At the DFT-HSE06 level, an O vacancy near the interface of nitrided SiO2 on the polar faces of 4H-SiC (0.6 Å into the amorphous SiO2 from interface 2, the C face, (000-1), of 4H-SiC against nitrided SiO2, at a site bonded to 1 C + 1 Si) (remark: one site in one model; one charge is only metastable; this method missed its lab check) shows a transition level above valence band of 4H-SiC (0/-1) of 5.18 eV, a transition level below conduction band of 4H-SiC (0/-1) of -2.05 eV, a transition level above valence band of amorphous SiO2 (0/-1) of 7.45 eV, a transition level below conduction band of amorphous SiO2 (0/-1) of 0.02 eV, a transition level above valence band of 4H-SiC (0/-2) of 4.41 eV and a transition level below conduction band of 4H-SiC (0/-2) of -1.28 eV.